{"formula": "tetragonal CaIrSi3", "sg": "#107", "case": "r2SCAN structure", "xc": "PBEsol + Boltzmann transport with a constant mean free path", "remark": "not checked against measurements", "[ρ(B) − ρ(0)]/ρ(0) (orbital, B ⊥ J, mean of three axes, Bλ = 100 T nm) [%]": 1.4, "[ρ(B) − ρ(0)]/ρ(0) (orbital, B ⊥ J, mean of three axes, Bλ = 1000 T nm) [%]": 36, "longitudinal orbital magnetoresistance Δρ/ρ at Bℓ = 100 T nm, averaged over three axes [%]": 0.48, "longitudinal orbital magnetoresistance Δρ/ρ at Bℓ = 1000 T nm, averaged over three axes [%]": 14}
{"formula": "amorphous Si3N4 substrate covered with NH2 at 4.3 per nm² and NH at 4.3 per nm²", "case": "etch step (*N)3Si(NH2) + HCl(g) → (*N)2SiCl(NH2) + *NH (HCl breaking the Si-N back bond), at the Si that starts bonded to N at 1.72, N at 1.75, N at 1.77 and N at 1.77 Å, whose 1.77 Å bond breaks, 1.16 nm² cell", "xc": "HSE06-D3(BJ)//r2SCAN+rVV10", "remark": "one patch of a glass that a learned potential made; one site of one small amorphous model; the surface is metastable, as it has a lower form", "calculated band gap of the thin slab before the reaction step, including surface states [eV]": 4.34, "position of the slab's highest filled level prior to reaction, with the vacuum level set to zero [eV]": -5.17, "lowest unoccupied orbital energy of the initial slab on the absolute vacuum scale [eV]": -0.83}
{"formula": "bare amorphous HfO2", "case": "etch step CF4(g) → CF3 (on 1 O) + F (on 1 Hf) (CF4 breaking its C-F bond), 1.19 nm² cell", "xc": "r2SCAN+rVV10", "remark": "one patch of a glass that a learned potential made", "transition-state Bader charge of the reacting O atom [e]": -1.29, "transition-state Bader charge of the reacting Hf atom [e]": 2.74, "transition-state Bader charge of the reacting C atom [e]": 2.55, "transition-state Bader charge of the reacting F atom [e]": -0.67}
{"formula": "the gas-phase dissociative electron attachment e⁻ + IrCp(C2H4) → Ir(C2H4)⁻ + Cp", "xc": "PBE0-D3(BJ)//ωB97X-D3(BJ)", "remark": "not checked against measurements; a ground state's spin is unsure", "thermochemical threshold at 0 K [eV]": 3.24}
{"formula": "elementary step Mo(PF2)2(PF3)* + * → Mo(PF2)(PF3)* + PF2* on Mo(110)", "xc": "harmonic transition-state theory on rev-vdW-DF2", "remark": "this method missed its lab check on barriers; a ligand is bound by another atom than usual; further bonds break past the saddle", "log10 of the forward rate constant in s⁻¹ at 200 °C": 5.6, "log10 of the forward rate constant in s⁻¹ at 300 °C": 6.9, "log10 of the forward rate constant in s⁻¹ at 400 °C": 7.7}
{"formula": "gaseous Fe(OAc)2", "case": "name: bis(acetato)iron", "xc": "B2GP-PLYP-D3(BJ)//ωB97X-D3(BJ)", "remark": "not checked against measurements; spin-contaminated; an electronic state is unsure", "vertical electron affinity EA_v [eV]": -0.23}
{"formula": "amorphous In-Zn oxide (In:Zn = 1:3)", "case": "O atom (bonded to 1 In and 3 Zn; 2.99 Å from the defect) at interstitial H (charge -1; as H on metal; nearest metals In at 2.0 Å, In at 2.1 Å, Zn at 2.4 Å, Zn at 2.6 Å and Zn at 2.7 Å)", "xc": "HSE06 on r2SCAN geometries", "remark": "such values missed their lab check; a learned potential made the glass; usually not the lowest form at this charge", "electric quadrupole coupling constant C_Q of the O-17 nucleus [MHz]": -2.63}
{"formula": "gas-phase dissociative ionization e⁻ + ZnMe(OSiMe3) → Zn(OSiMe3)⁺ (rearranged) + CH3 + 2 e⁻", "xc": "PBE0-D3(BJ)//ωB97X-D3(BJ)", "remark": "not checked against measurements", "thermochemical threshold at 0 K [eV]": 9.27}
{"formula": "TiCpCl2 adsorbed on Si-terminated C54-TiSi2(111) precovered with 18.4 Si per nm²", "case": "1.36 nm² cell", "xc": "rev-vdW-DF2", "remark": "this method missed its lab check on clean surfaces; the surface itself rearranges; the layer rearranges into a lower form than its reference; an adsorbed state may be short-lived; the layer is metastable", "ΔEf [Ti(s), CH4(g), HCl(g), H2(g) reference] [eV]": 0.31, "ΔΔE_ads vs. clean surface (positive = weaker binding) [eV]": -0.95}
{"formula": "initially clean Cu(111) after adsorption of 4.6 O atoms per nm²", "case": "reaction O(g) → O(surface), 0.66 nm² cell", "xc": "rev-vdW-DF2//r2SCAN+rVV10", "remark": "r2SCAN+rVV10 missed its lab check", "mean ΔE_rxn from zero up to this coverage [eV]": -4.74}
{"formula": "reaction Ru(acac)2(CO)2* → Ru(acac)(CO)2* + acac* on Ru(0001) precovered with 1.3 acac per nm²", "case": "1.59 nm² cell, acac: acetylacetonate", "xc": "harmonic transition-state theory on rev-vdW-DF2", "remark": "this method missed its lab check on clean surfaces' barriers; the barrier may be too high, as the path starts above the reactants' lowest state; any barrier to entering the layer is left out; the saddle is mainly another motion than the bond's breaking; may be too fast, as any rise to the separated fragments isn't counted", "log10(reaction probability per collision from the gas) at 300 °C, site blocking by the layer ignored": 0.0}
{"formula": "alpha-quartz GeO2", "sg": "P3121", "case": "vacancy of O next to interstitial H, charge 0, spin 1/2, about C1 symmetry, nucleus: O with 1 H at 0.98 Å and 2 Ge at 1.80 to 2.17 Å, 3.75 Å from the atom with the most spin", "xc": "r2SCAN on HSE06 geometries", "remark": "this charge is never the stable one", "¹⁷O quadrupolar coupling constant CQ [MHz]": 8.17, "spin-up minus spin-down electron count in the atom's Voronoi cell [electrons]": 0.018}
{"formula": "Al-terminated θ-CuAl2(110) under a thin melt-quenched SiO2 layer", "case": "layer of 39 atoms per nm², mean of 2 samples, cut with its top layer 1.35 Å above the next (Al) layer, termination variant 1, 163 Å² surface cell", "xc": "r2SCAN + Boltzmann transport", "remark": "this method missed its lab check on pure metals; a learned potential made the layer", "degree of diffuse electron scattering, 1 - p (0 when purely specular)": 0.781, "direction-averaged (ρ − ρ_bulk)·d per surface of a thick film [μΩ cm nm]": 10.23, "Δρ·d per surface, thick-film limit, I ∥ [001] [μΩ cm nm]": 9.51, "Δρ·d per surface, thick-film limit, I ∥ [1-10] [μΩ cm nm]": 10.94}
{"formula": "gaseous SnH2(iPr)⁺", "case": "singlet, cation of: dihydrido(isopropyl)tin", "xc": "ωB97X-D3(BJ)", "center-to-ligand Sn-H separation [angstrom]": 1.694, "center-to-ligand Sn-C separation [angstrom]": 2.118, "smallest ∠(C–Sn–H) [°]": 121, "largest carbon–tin–hydrogen bond angle [°]": 124, "bond angle ∠(H–Sn–H) [°]": 115}
{"formula": "isolated slab with 8 metal-atom layers built from bulk non-polar Pbcn Hf0.5Zr0.5O2 in the (010) orientation", "case": "indexed on a 4.9 × 5.7 × 5.2 Å cell, Hf and Zr in alternate planes, bare", "xc": "r2SCAN+rVV10", "remark": "not checked against measurements", "⟨dM–O⟩ for μ_2-O at the lower-E_vac surface [angstrom]": 2.01, "average Bader charge of 2-fold cation-coordinated oxygen at the lower-vacuum-level surface [e]": -1.27, "⟨dM–O⟩ for μ_3-O at the lower-E_vac surface [angstrom]": 2.08, "average Bader charge of 3-fold cation-coordinated oxygen at the lower-vacuum-level surface [e]": -1.32}
{"formula": "monoclinic (P21/c) ZrO2 with Al on 6.25% of the cation sites and compensating vacancies on 1.56% of the O sites", "case": "clamped to the polar phase's (001) plane at +3% biaxial strain, in its own lowest orientation, one quasi-random Zr30Al2O63 cell", "xc": "r2SCAN meta-GGA", "remark": "not checked against measurements", "shortest cell edge in the pseudocubic setting [angstrom]": 5.117, "intermediate pseudocubic lattice parameter [angstrom]": 5.206, "max(apc, bpc, cpc) [angstrom]": 5.434}
{"formula": "the gas-phase dissociation TaCl4(OPh)⁻ → TaCl4⁻ + OPh", "xc": "ωB97M-V//ωB97X-D3(BJ)", "remark": "not checked against measurements; a ground state's spin is unsure", "fragmentation energy at 0 K [eV]": 3.65}
{"formula": "NaCl-type AlN with Sc substituting 45.8% of the cations", "case": "stress-free, one quasi-random Al26Sc22N48 cell", "xc": "r2SCAN+rVV10", "ECN of Al": 5.8, "average bond distance of Al to its bonded neighbors [angstrom]": 2.088, "ECN of Sc": 5.9, "average bond distance of Sc to its bonded neighbors [angstrom]": 2.175, "ECN of N": 5.8, "average bond distance of N to its bonded neighbors [angstrom]": 2.124}
{"formula": "ionizing electron–Se(OH) collision yielding OH⁺ + Se + 2e in the gas phase", "xc": "B2GP-PLYP-D3(BJ)//ωB97X-D3(BJ)", "remark": "not checked against measurements", "thermochemical threshold at 0 K [eV]": 15.69}
{"formula": "dissociation of adsorbed N2 into 2 N adatoms on the Al-terminated Al3Ti(110) surface", "xc": "RPBE//rev-vdW-DF2", "remark": "not checked against measurements", "reaction energy at infinite separation of the adsorbed species [eV]": -1.82}
{"formula": "amorphous InGaZnO_x (In/Ga/Zn molar ratio 5/1/3)", "case": "Zn atom (bonded to 4 O at 1.92 to 2.01 Å), defect-free, quenched sample 1", "xc": "r2SCAN meta-GGA", "remark": "such values missed their lab check; a learned potential made the glass; the sign means little, as η is near 1", "C_Q(⁶⁷Zn) [MHz]": 16.1, "quadrupole asymmetry parameter η": 0.96}
{"formula": "2-atom Mo cluster on bare CoSi2(111), ending in a Si-Co-Si trilayer", "case": "lowest form found, unreacted with the surface", "xc": "RPBE", "remark": "the same calculation in r2SCAN+rVV10 missed its lab check; the flat form isn't level", "energy per atom to break the cluster up completely into isolated adatoms on the surface [eV]": -0.86, "single-atom removal energy, referenced to an isolated adatom on the surface [eV]": -1.73, "energy per atom relative to the bulk metal [eV]": 1.03, "Eb/n relative to isolated gas-phase atoms (positive = bound) [eV]": 4.63}
{"formula": "amorphous sp²-bonded BN", "case": "one Cl2 molecule, at one cell's lowest site, centred 3.2 Å from the nearest atom of the undisturbed glass, closest contact Cl to N 2.85 Å", "xc": "rev-vdW-DF2 on r2SCAN+rVV10 geometries", "remark": "not checked against measurements; the glass is a bond-switching model; for the intact gas, which may also react with the glass", "incorporation energy E_inc (free-gas reference, negative means bound) [eV]": -0.82}
{"formula": "stack of α-In2Se3-type Ga2Se3 (fourfold side down), α-In2Se3-type Ga2Se3 (fourfold side down) and α-In2Se3-type Ga2Se3 (fourfold side up) (bottom to top) in AbBcA BaAcB AcBbA stacking", "case": "sites lettered from the bottom, anions in capitals", "xc": "rev-vdW-DF2 with spin-orbit coupling", "remark": "not checked against measurements; rough, as the gap is nearly or fully closed", "layer-resolved CBM weight (layer 2, numbered bottom to top) [%]": 12, "layer-resolved CBM weight (layer 3, numbered bottom to top) [%]": 3}
{"formula": "elementary step CH2OH* + * → CH2* + OH* on Ir(211)", "xc": "harmonic transition-state theory on RPBE//rev-vdW-DF2", "log10 of the forward rate constant in s⁻¹ at 200 °C": 9.5, "log10 of the forward rate constant in s⁻¹ at 300 °C": 10.2, "log10 of the forward rate constant in s⁻¹ at 400 °C": 10.7, "log10(k_rev/s⁻¹) at 300 °C, per site at unit coverages": 1.6}
{"formula": "the aqueous cleavage of the Ga-O bond of [Ga(OH)3-OSi(OH)3]⁻ (a cluster model of a silicate of Ga) by OH⁻", "case": "3 further explicit waters, etchant at 1 mol/L, hydrolysis", "xc": "LC-ωPBE-D3(BJ)/SMD//B3LYP-D4", "remark": "this method missed its lab check; continuum solvation is poor at so high a charge; includes the metal's uptake of water; the metal may hold too few waters; forms with a further bridge, which can be much lower, were left out", "Gibbs free energy of the reactant complex relative to the separated reactants at 25 °C [kJ/mol]": 0.9, "Gibbs energy of the activated complex for gallium–oxygen bond rupture minus that of the isolated reactants at 25 °C [kJ/mol]": 41.2, "Gibbs free energy of the product complex relative to the separated reactants at 25 °C [kJ/mol]": 20.9}
{"formula": "ZnInGaO4", "sg": "R3m", "case": "V on In's site, ordered model, charge +2, no free-carrier scattering, 1e20 defects/cm³", "xc": "PBEsol (partly with r2SCAN force constants) + T-matrix and Boltzmann transport", "remark": "the same calculation in r2SCAN missed its lab check on dopants that give free carriers; the defect's scattering is probably a little low; the change in the bonds probably reaches beyond the atoms calculated; the real, disordered material conducts heat much less well", "in-plane (⊥ c) lattice thermal conductivity at 300 K [W/m-K]": 18.4, "κph(300 K) along c [W/m-K]": 15.0}
{"formula": "zinc-blende GaAs", "case": "scandium incorporated on the gallium sublattice (Sc_Ga), neutral", "xc": "r2SCAN meta-GGA", "Sc displacement from the ideal lattice site [angstrom]": 0.00}
{"formula": "Si–Ge bond cleavage in SiH2(OH)-GeH3 (a cluster model of SiGe) by HF in aqueous solution", "case": "3 further explicit waters, etchant at 1 mol/L, associative path", "xc": "PBE0-D3(BJ)/SMD//B3LYP-D4", "remark": "this method missed its lab check", "Gibbs free energy of the reactant complex relative to the separated reactants at 25 °C [kJ/mol]": 15.3, "ΔG(INT1, adduct) at 25 °C relative to separated reactants [kJ/mol]": 56.0, "ΔG‡(TS2) with respect to the separated reactants for Si–Ge bond scission at 25 °C [kJ/mol]": 64.7, "G_rel of intermediate 2 after bond scission and attachment of a new group to the center (25 °C, reference: separated reactants) [kJ/mol]": 51.9, "Gibbs free energy of the product complex relative to the separated reactants at 25 °C [kJ/mol]": -71.1}
{"formula": "gas-phase reaction TiH → Ti + H", "xc": "a collision-limit estimate on PBE0-D3(BJ)", "remark": "not checked against measurements; a ground state's spin is unsure", "log10(k∞,max/s⁻¹) at 200 °C": -12.9, "log10(k∞,max/s⁻¹) at 300 °C": -8.0, "log10(k∞,max/s⁻¹) at 400 °C": -4.6}
{"formula": "C out-diffusion at the Co/Si-terminated CoSi(100) surface", "case": "1.3 C atoms/nm², from its most stable site 2.15 to 4.3 Å deep to that up to 2.15 Å deep", "xc": "RPBE on rescaled rev-vdW-DF2 geometries", "remark": "not checked against measurements", "Ea (overall, without ZPE) [eV]": 0.38}
{"formula": "bare Rh(111) slab", "case": "N atom (in H3N2; bonded to H and N, and to 2 Rh of the surface) of the adsorbed product of the step N2H4 → NHNH2* + H* (N2H4 dissociates at a bond to H), coverage 1.01 per nm²", "xc": "r2SCAN+rVV10", "remark": "the product may have lower forms", "nitrogen–hydrogen bond length [angstrom]": 1.02, "length of the N–N bond [angstrom]": 1.44, "bond length between adsorbate N and surface Rh [angstrom]": 2.07, "height z (z = 0 at the top heavy atom of the adsorbate-free surface) [angstrom]": 1.7}